Calculated properties

compound, space group, case, functional, remark, result, experimental value
C18H19F2FeN6O3S2, Cc, -, r²SCAN+rVV10, doubtful, directionally averaged hole effective mass (harmonic mean) 6.567 m_e, -
C4H12Br4CuN2, C2/c, at 9 GPa, rVV10, doubtful: the cell isn't fully relaxed, largest atomic spin magnetic moment 0.413 μB, -
PbAgTeF, P4/nmm, -, SOGGA, -, Debye characteristic temperature from elastic data 191.9 K, -
Cd3N2, P-3m1, -, RPA@r²SCAN, -, formation energy 0.59 eV atom⁻¹, Cd3N2 (Ia-3): formation enthalpy 162 kJ/mol (298 K)
Mg8SSe7, P3m1, under biaxial strain of -3% in the (0001) plane, r2SCAN, -, calculated lowest direct band-gap energy E_dir 3.349 eV, -
Pd2AuIn, P4/mmm, -, r²SCAN+SOC, -, mean density of states in a window of roughly ±0.2 eV centred on E_F 0.177 states/eV per atom, -
RhSnTe, P21/c, -, r²SCAN+rVV10, -, strong optical absorption onset E_onset at 10 μm⁻¹ 0.983 eV; R(589 nm) 50.28 %; 589 nm refractive index 4.650; extinction coefficient k at 589 nm 2.343; 193 nm refractive index 1.255; extinction coefficient k at 193 nm 2.241, -
CaSeF6, C2/m, -, HSE06, -, calculated energy gap 5.97 eV, -
calcium orthostannate (Ca2SnO4), I4/mmm, at p = 16 GPa, HSE06, -, calculated lowest direct band-gap energy E_dir 5.977 eV; G_Hill 91.05 GPa; Hill-averaged Young's modulus 237.6 GPa; c12 86.67 GPa; c13 130.8 GPa; c33 372.2 GPa, Ca2SnO4 (Pbam) at ambient pressure: band gap 5.05 eV
BAlPSb, I212121, -, r2SCAN, -, cell volume per atom 19.2 Å³ per atom, -
Zr4Mo4SiGe3, Pm, -, vdW-DF2, -, mean density of states in a window of roughly ±0.4 eV centred on E_F 0.491 states/eV per atom, -
KPH, P1, -, SCAN, -, formation energy -0.40 eV atom⁻¹, -
CuCl2, -, "sheet, +2.4% uniaxial strain in its plane, at right angles to a shortest lattice vector, other dimensions held", r²SCAN+D4, -, magnetization M 0.33 Bohr magnetons per atom, -
InCuSb, F-43m, -, SevenNet-0 (machine-learned potential), -, formation energy 0.03 eV atom⁻¹, -
Au2AlGaS4, I222, -, r²SCAN+D3(BJ), -, calculated energy gap 1.39 eV, -
Fe2Ag3Ge, P63/mmc, -, r2SCAN, -, formation energy 0.56 eV atom⁻¹, -